Computed values

RPBE//r²SCAN+rVV10 gives the etch step (*O)Si(OH)3 + H2O(g) + H2O(g) → *OH + H2O(g) + Si(OH)4(g) (H2O breaking the last Si-O back bond, with a second H2O as the proton's relay; once the site has reacted with 1 H2O) on (0001)-oriented α-quartz (SiO2) with 9.7 × 10¹⁴ geminal surface hydroxyls per cm² (periodic slab with a lateral area of 1.44 nm²) (remark: not checked against measurements) a co-adsorption energy of both molecules before reaction (negative if bound) of -0.62 eV.